Hf₃Zr₄N₇ [R3, No. 146], S dopant on a N site (SN) (site 2 of 3), substitution level 1/14
functional: DFT-HSE06
remark: doubtful: it includes the strain energy of another functional's geometry
substitution energy E_sub: 2.43 eV

Al₂BP₂As [P3m1, No. 156], Sn dopant on an Al site (SnAl) (site 4 of 4), substitution level 1/16
functional: DFT-r2SCAN
remark: doubtful
substitution energy E_sub: 2.33 eV